First-principles data

1. Pt7Ni2 (P-31m), spins ferromagnetic: DFT (PBEsol) lattice parameter a 4.715 Å, cell length c 6.624 Å, crystallographic density Dx 19.31 g/cc, average nearest-neighbor distance 2.654 Å